crystal, space group, functional, remark, result
Co3Fe6Pd, "P4/mmm, No. 123", DFT-r2SCAN, -, shear modulus of elasticity 72 GPa; modulus of elasticity in tension 192 GPa
Li2MgS4Sn, "Pc, No. 7", r2SCAN+rVV10, -, bulk modulus K 40 GPa
S4SiV2, "Pnma, No. 62", r2SCAN+rVV10, -, bulk modulus K 76 GPa
CuGa3Ge6Lu6Ni2Y6(101) surface, "Pm, No. 6", RPBE, "on the second side of (101), next to Lu and Ni", DFT-RPBE N2 dissociation barrier relative to the adsorbed molecule 0.52 eV
CuNiSbZn2(01-11) surface, "P3m1, No. 156", RPBE, relaxed again to a volume 9% larger than its try's, hydrogen adsorption energy calculated with the RPBE functional 0.13 eV
F4RbSc, "Cmc21, No. 36", DFT-r2SCAN, -, ΔEf -3.88 eV/atom
Ba8GeMo7O32, "P2, No. 3", r2SCAN+U, -, D_calc 4.86 g/cm^3; energy relative to competing phases 52 meV/atom
S4Ta3, "P3m1, No. 156", r2SCAN+rVV10, -, ΔEf -1.06 eV/atom
Ge6Pt4Y3, "P21/m, No. 11", DFT-r2SCAN, -, average volume per atom 19.0 Å³ per atom
LiCuGa2O4, Pc, DFT-HSE06, -, average volume per atom 11.4 Å³ per atom
GaIn3P4, "P-4m2, No. 115", r2SCAN+rVV10, -, D_calc 4.64 g/cm^3; energy relative to competing phases 21 meV/atom; cohesive energy Ec 3.52 eV/atom
AgC4N3 (silver tricyanomethanide), "Ima2, No. 46", r2SCAN+rVV10, -, effective mass of electrons 7.08 m_e